First-principles data

## ordered Ga₀.₂₅Al₀.₇₅N (Pm)
PBEsol, with the gap widened to HSE06's results
electronic permittivity with the gap widened to HSE06's: 4.3
static permittivity with the gap widened to HSE06's: 8.4

## CuCdAlTe3 (Cm)
PBEsol, with the gap widened to HSE06's results
electronic permittivity with the gap widened to HSE06's: 8.1
static permittivity with the gap widened to HSE06's: 10.5

## LiNbO3-type zinc metagermanate
PBEsol, with the gap widened to HSE06's results
electronic permittivity with the gap widened to HSE06's: 4.2
static permittivity with the gap widened to HSE06's: 19.2

## ordered Sc₀.₅In₀.₅N (Pmc2₁)
PBEsol, with the gap widened to HSE06's results
electronic permittivity with the gap widened to HSE06's: 5.8
static permittivity with the gap widened to HSE06's: 12.0

## Ag₂GeS₃ (Cmc2₁)
PBEsol, with the gap widened to HSE06's results
electronic permittivity with the gap widened to HSE06's: 6.8
static permittivity with the gap widened to HSE06's: 10.3

## LaNa₃O₃ (Pm-3m)
PBEsol, with the gap widened to HSE06's results
electronic permittivity with the gap widened to HSE06's: 3.3
static permittivity with the gap widened to HSE06's: 12.4

## LiAlTe2 (I-42d)
PBEsol, with the gap widened to HSE06's results
electronic permittivity with the gap widened to HSE06's: 5.5
static permittivity with the gap widened to HSE06's: 7.7

## Mg2CdTe3 (Cc)
PBEsol, with the gap widened to HSE06's results
electronic permittivity with the gap widened to HSE06's: 5.5
static permittivity with the gap widened to HSE06's: 8.2

## ordered BeTe₀.₅S₀.₅ (I-42d)
PBEsol, with the gap widened to HSE06's results
electronic permittivity with the gap widened to HSE06's: 6.1
static permittivity with the gap widened to HSE06's: 7.7

## CdI2-type silicon disulfide
PBEsol, with the gap widened to HSE06's results
electronic permittivity with the gap widened to HSE06's: 6.2
static permittivity with the gap widened to HSE06's: 10.6

## HfRbSe₃Tl (P2₁/m)
PBEsol, with the gap widened to HSE06's results
electronic permittivity with the gap widened to HSE06's: 6.8
static permittivity with the gap widened to HSE06's: 19.6

## CsO₂Sm (P6₃/mmc)
PBEsol, with the gap widened to HSE06's results
remark: 4f levels left out
electronic permittivity with the gap widened to HSE06's: 3.8
static permittivity with the gap widened to HSE06's: 25.3

## SnS2 (P42/nmc)
PBEsol, with the gap widened to HSE06's results
electronic permittivity with the gap widened to HSE06's: 5.6
static permittivity with the gap widened to HSE06's: 10.0

## Ba₂CuO₄Sc (P4/mmm)
PBEsol, with the gap widened to HSE06's results
electronic permittivity with the gap widened to HSE06's: 4.2
static permittivity with the gap widened to HSE06's: 22.3

## ordered In₀.₂₅Al₀.₇₅P (P-43m), carriers: holes
PBEsol, with the gap widened to HSE06's results
electronic permittivity with the gap widened to HSE06's: 7.9
static permittivity with the gap widened to HSE06's: 10.2

## ordered Mg₀.₅Zn₀.₅S (P-4m2)
PBEsol, with the gap widened to HSE06's results
electronic permittivity with the gap widened to HSE06's: 4.4
static permittivity with the gap widened to HSE06's: 7.3